Simulation summary

* h-BN [P63/mmc], C on N's site, at the measured lattice, charge 0, spin 1/2, about D3h symmetry: DD-PBE0 on HSE06 geometries total spin-up minus spin-down population of the B atoms 0.15 electrons, total spin-up minus spin-down population of the C atoms 0.62 electrons, total spin-up minus spin-down population of the N atoms 0.23 electrons